Computed values

Cu2ZnAlF7 (Imma)
functional: DFT (r2SCAN)
net moment: 0.00 μB/atom

La8Hf15FeIr16 (P-4m2)
functional: DFT (r2SCAN)
net moment: 0.00 μB/atom

Ti3MnB4 (Pmmm)
functional: DFT (r2SCAN)
remark: the magnetic order is undecided
net moment: 0.00 μB/atom

BaIn2 (Imma)
functional: DFT (r2SCAN)
net moment: 0.00 μB/atom